1. polar orthorhombic (Pca21) Hf0.5Zr0.5O2 with Gd on 6.25% of the cation sites, Ti on 3.12% of the cation sites and compensating vacancies on 1.56% of the O sites, stress-free, one quasi-random Zr15Hf14Gd2TiO63 cell, single domain, axis 1 the long one and 3 along the polarization as counted from fluorite: DFT-LDA (remark: not checked against measurements; functionals disagree widely) substrate-clamped piezoelectric response d33,f along c -3.26 pm/V